Computed values

- inverse spinel MgGa2O4 (Imma), -0.8% uniaxial strain along [010]: PBE electron effective mass 0.25 m_e
- SrCaTi2O6 (I-42m), -1.6% biaxial strain in the (001) plane: LDA (remark: doubtful) electron effective mass 0.83 m_e